Computed values

r2SCAN+rVV10 run on YP(100) [Fm3̄m]/SrSnO₃(010) [Pnma] stack (remark: this method failed a lab check: work of separation) finished: interface separation energy = 2.45 J/m²
r2SCAN+rVV10 run on Ta(110) [Im3̄m]/Ge(100) [Fd3̄m] stack, fit 3 finished: smallest cross-interface atomic separation = 2.59 Å, interface dipole barrier = 0.508 eV